Q: What does PBEsol give for Ge2SnSiO8 (P1) (1 + 1 superlattice)?
A: The mean distance from Sn to its 4 nearest neighbours is 1.951 Å.